Compound	Space group	Case	Functional	Remark	Result	observed
hexagonal close-packed Ni	-	-	r2SCAN-L	-	magnetic moment 0.7 μ_B/atom	Ni (fcc, Fm-3m): saturation moment per atom = 0.606 μB (0 K)
Zr2Ti2C3	C2/m, monoclinic	-	RPA@r2SCAN	-	E_form -0.9 eV/atom	-
ZrSiO4	I41/amd	-	SevenNet-0 (machine-learned potential)	-	E_form -3.1 eV/atom	formation enthalpy = -2033.4 kJ/mol (zircon, 298 K)
Ba2BiTaO6	C2/m	+3% biaxial strain in the (010) plane, other dimensions held	GLLB-SC	doubtful	directional harmonic mean hole mass ⟨1/mh*⟩⁻¹ 0.483 m0	-
YAuSnS3	Cmcm, orthorhombic	-	r²SCAN	doubtful	me* 0.45 m0	-
Pb6SiO8	F-43m, cubic	-	GGA-PBEsol	-	directional harmonic mean hole mass ⟨1/mh*⟩⁻¹ 2.099 m0	-
Sr2SnO4	P2_1/c, monoclinic	+1.6% uniaxial strain along [010], other dimensions held	optB88-vdW	-	me* 0.39 m0	-
InGa3Al4N8	R3m, rhombohedral	-	r²SCAN	-	computed VBM–CBM gap 1.7 eV	-
BaPd2Cd	Pmmn, orthorhombic	on the lattice of BaPd2Ga	r²SCAN	-	mean nearest-neighbour distance 2.805 angstrom; mean distance d_avg of the 6 nearest atoms from the Cd site 2.689 angstrom	-
cubic Mg2Ge	-	+2% biaxial strain in the (111) plane	HSE	-	lattice parameter a 6.448 angstrom; density 3.006 g/cm3; mean nearest-neighbour distance 2.747 angstrom; shortest Ge nearest-neighbour distance 2.747 angstrom; maximum distance from Ge to its first-shell neighbors 2.807 angstrom; out-of-plane strain normal to (111) -0.855 %	unstrained Mg2Ge (antifluorite, Fm-3m): a = 6.38 Å (298 K); unstrained Mg2Ge (cubic, Fm-3m): density = 3.09 g/cm³
crystalline borazine (BNH2)	-	at 1.5 GPa	DFT-LDA	-	directional harmonic mean hole mass ⟨1/mh*⟩⁻¹ 8.683 m0	-
MgTiFe4	F-43m, cubic	+1% uniaxial strain along [111]	PBEsol+DMFT	-	computed VBM–CBM gap 0.0 eV	-